Calculated properties

compound; system; theory; remark; result
thermal ALD of Ni on Ni(111) from Ni(EtCp)2, then HI, then H2; doses: 10 Pa for 2 s then 100 Pa for 10 s then 100 Pa for 10 s, with 5 s purges; a mean-field microkinetic model on RPBE//rev-vdW-DF2 (worse than guessing on published processes); "this model missed its lab check; the model has no sink for the precursor's carbon, so any that stays limits growth; etching; that may be false, as this functional puts deposition too far uphill"; "net number of Ni atoms deposited per unit area per cycle at 200 °C -2.1 atoms/nm²; net number of Ni atoms deposited per unit area per cycle at 300 °C -350 atoms/nm²; net number of Ni atoms deposited per unit area per cycle at 400 °C -2100 atoms/nm²"
thermal ALD of NiSi on Ni/Si-terminated NiSi(111) from Ni(dmap)2, then SiH2I2; doses: 10 Pa for 2 s then 100 Pa for 10 s, with 5 s purges, dmap: 1-dimethylamino-2-propoxide; a mean-field microkinetic model on optB88-vdW//rev-vdW-DF2 (worse than guessing on published processes); "this model missed its lab check; the precursor already loosens a ligand as it lands; the model has no sink for the precursor's carbon, so any that stays limits growth; some by-products' volatility is assumed; saturation is unsure, as dense layers rebuild the surface; no growth of NiSi, with solid SiO2 favoured; that may be false, as this functional puts deposition too far uphill"; "net number of Ni atoms deposited per unit area per cycle at 400 °C 0.11 atoms/nm²; net number of Si atoms deposited per unit area per cycle at 400 °C 0.21 atoms/nm²"
thermal ALD of Ni2Si on Ni-terminated δ-Ni2Si(100) (axes b < a < c) from Ni(EtCp)2, then SiH2I2; doses: 10 Pa for 2 s then 100 Pa for 10 s, with 5 s purges; a mean-field microkinetic model on rev-vdW-DF2 (worse than guessing on published processes); "this model missed its lab check; growth from the precursor alone may be false; the model has no sink for the precursor's carbon, so any that stays limits growth; some by-products' volatility is assumed; saturation is unsure, as dense layers rebuild the surface; no growth of Ni2Si, with solid C favoured; that may be false, as this functional puts deposition too far uphill"; "net number of Ni atoms deposited per unit area per cycle at 100 °C 0.017 atoms/nm²; net number of Si atoms deposited per unit area per cycle at 100 °C 0.033 atoms/nm²"
NiSi2 thermal ALD with alternating Ni(CO)4 and SiH3CH3 pulses, Ni(CO)4 first, on Si-terminated NiSi2(111); doses: 10 Pa for 2 s then 100 Pa for 10 s, with 5 s purges; a mean-field microkinetic model on optB88-vdW//rev-vdW-DF2 (worse than guessing on published processes); "this model missed its lab check; growth from the precursor alone may be false; the model has no sink for the precursor's carbon, so any that stays limits growth; saturation is unsure, as dense layers rebuild the surface; no growth of NiSi2, with solid C favoured; that may be false, as this functional puts deposition too far uphill"; "net number of Ni atoms deposited per unit area per cycle at 300 °C 0.00 atoms/nm²; net number of Si atoms deposited per unit area per cycle at 300 °C 0.00 atoms/nm²"
NiAl growth by thermal ALD (Ni(CO)4 → Al(CH3CH(CH2)CH3)3) on NiAl(110) with Al/Ni termination; doses: 10 Pa for 2 s then 100 Pa for 10 s, with 5 s purges; a mean-field microkinetic model on RPBE//rev-vdW-DF2 (worse than guessing on published processes); "this model missed its lab check; growth from the precursor alone may be false; the model has no sink for the precursor's carbon, so any that stays limits growth; unlimited, CVD-like growth from an endless supply of gas, off the film's composition"; net number of Ni atoms deposited per unit area per cycle at 400 °C 3000 atoms/nm²